Computed values

When monoclinic AlTe2Y (Pm) is calculated with r2SCAN+rVV10, the mean Y Bader volume is 16.4 Å³, the mean Al Bader volume is 15.2 Å³ and the mean Te Bader volume is 37.1 Å³.

When monoclinic Cs2HoSe4Y (P2/m) is calculated with HSE06 (remark: 4f levels left out), the calculated minimum direct band gap is 2.59 eV.

When orthorhombic BiSc4Se2 (Cmcm) is calculated with r²SCAN, the bulk resistivity times mean free path along the axis where the product is largest is 58.6 ×10⁻¹⁶ Ω m².

When monoclinic RhSTe (P21/c) is calculated with r²SCAN, the electron occupation of the 3p subshell per sulfur atom is 4.4 and the normalized first moment of the occupied S 3p projected density of states about EF is -4.81 eV.